amorphous SiO2 with 4.1 OH per nm², HfI4 adsorbed on a full inhibitor layer of (dimethylamino)trimethylsilane (bound by SiMe3(NMe2) + H* → SiC3H9* + C2H7N; 2.8 per nm²), less one molecule per cell,, 1.45 nm² cell, gas at 10 Pa
functional: transition-state theory on optB88-vdW//r²SCAN+rVV10
remark: not checked against measurements; one patch of a glass that a learned potential made; the slab has a lower form; with estimated vibrations
log10(equilibrium coverage) of the molecularly adsorbed species at 250 °C, as a fraction of sites and with reactions neglected: -6.1

amorphous Si3N4 surface with 4.3 NH2 nm⁻² and 4.3 NH nm⁻², tetrakis(dimethylamido)hafnium adsorbed on a full inhibitor layer of 1,2,4-triazole (bound by triazole + NH2* → C2H2N3* + NH3; 3.4 per nm²), A = 1.16 nm², P = 10 Pa
functional: transition-state theory on r²SCAN+rVV10
remark: not checked against measurements; one patch of a glass that a learned potential made; the slab has a lower form; with estimated vibrations
log10(equilibrium coverage) of the molecularly adsorbed species at 250 °C, as a fraction of sites and with reactions neglected: -8.8